Simulation summary

1. zero-bias MIM junction of FE Hf0.5Zr0.5O2(001) (Pca2_1) with Mo(110) on both sides, 8 cation planes thick, ordered alloy, bcc Mo strained to fit the film, abrupt single-domain model, polarization counted from cubic fluorite, with W in place of all the outermost cations and 1 O added for each outermost cation at its top interface, polarized away from the top interface, at the interface that the polarization points away from: r2SCAN+rVV10 (remark: not checked against measurements; the film became distorted at an interface; the film reconstructed here) density of atomic contacts across the interface between film-side O and electrode-side Mo 26.5 per nm², smallest interatomic separation between film-side O and electrode-side Mo 2.03 Å, average O(film)–Mo(electrode) contact distance 2.18 Å, density of atomic contacts across the interface between film-side W and electrode-side Mo 24.0 per nm², smallest interatomic separation between film-side W and electrode-side Mo 2.76 Å, average W(film)–Mo(electrode) contact distance 3.26 Å